Calculated properties

compound & symmetry & system & method & remark & result \\
\hline
otherwise H-terminated Si(001)-2×1 & - & band of the wag of SiH2 bonded to C and Cl (one mode per cell) at the reacting site after the step SiH2Cl2(g) → SiH2Cl* + Cl* (at the two atoms of one dimer (bare Si and bare C)), 2.4 nm² cell & r²SCAN+rVV10 & the product may have lower forms & harmonic wavenumber 892 cm-1; harmonic wavenumber with D in place of H 672 cm-1 \\
α-cristobalite SiO2(101) with 4.9 NH2 per nm² & - & band of the wag of CH2 bonded to C and N (mixed with the umbrella of CH3 bonded to C; 3 modes per cell) at the reacting site after the step N-H* + Hf(NEtMe)4 → N-Hf(NEtMe)3* + HNEtMe, 1.6 nm² cell & rev-vdW-DF2 & such values missed their lab check in r2SCAN+rVV10; one of several forms of this termination; the product may have lower forms & harmonic wavenumber (intensity-weighted mean) 1326 cm-1 \\
4H-SiC & P63mc & B on C's site next to interstitial F, 4H polytype, charge 0, Cs symmetry, local vibrational mode: the highest of 2, shared by the defect's B and F & HSE06 at r²SCAN's lattice & may lie within the host's longitudinal optical band & harmonic wavenumber 1021 cm-1 \\
hydroxylated m-HfO2(-111) (per nm²: 2.3 terminal OH, 2.3 μ-OH, 2.3 H2O) & - & band of the O-H stretch of hydrogen-bonded OH2 bonded to Hf (3 modes per cell), 1.3 nm² cell & DFT (PBEsol) & such values missed their lab check in r2SCAN+rVV10 & harmonic wavenumber (intensity-weighted mean) 2569 cm-1 \\